Simulation summary

crystal; space group; theory; result
RbGeAt3; P21/m; r²SCAN+rVV10; "mean atoms-in-molecules (AIM) charge on Rb 0.83 e; mean atoms-in-molecules (AIM) charge on Ge 0.53 e; mean atoms-in-molecules (AIM) charge on At -0.45 e"
uranyl bromide; Pnma, orthorhombic; r²SCAN; "mean atoms-in-molecules (AIM) charge on U 2.84 e; mean atoms-in-molecules (AIM) charge on O -0.92 e; mean atoms-in-molecules (AIM) charge on Br -0.51 e"
Y3InAl3; C2/m, monoclinic; r²SCAN; "mean atoms-in-molecules (AIM) charge on Y 1.48 e; mean atoms-in-molecules (AIM) charge on In -1.53 e; mean atoms-in-molecules (AIM) charge on Al -0.97 e"
Hf3TiZn2; P4mm, tetragonal; r²SCAN; "mean atoms-in-molecules (AIM) charge on Ti 0.89 e; mean atoms-in-molecules (AIM) charge on Zn -1.15 e"
MoN; Pm-3m; r²SCAN; "mean atoms-in-molecules (AIM) charge on Mo 1.37 e; mean atoms-in-molecules (AIM) charge on N -1.37 e"
Cs2VSeS2; C2/m, monoclinic; r²SCAN+rVV10; "mean atoms-in-molecules (AIM) charge on Cs 0.81 e; mean atoms-in-molecules (AIM) charge on V 1.47 e; mean atoms-in-molecules (AIM) charge on Se -1.00 e; mean atoms-in-molecules (AIM) charge on S -1.05 e"
CaZnSnO4; Imma, orthorhombic; r²SCAN; "mean atoms-in-molecules (AIM) charge on Ca 1.58 e; mean atoms-in-molecules (AIM) charge on Zn 1.34 e; mean atoms-in-molecules (AIM) charge on Sn 2.52 e; mean atoms-in-molecules (AIM) charge on O -1.36 e"
MnPt2Cu; P4/mmm, tetragonal; r²SCAN; "mean atoms-in-molecules (AIM) charge on Mn 1.05 e; mean atoms-in-molecules (AIM) charge on Pt -0.67 e; mean atoms-in-molecules (AIM) charge on Cu 0.30 e"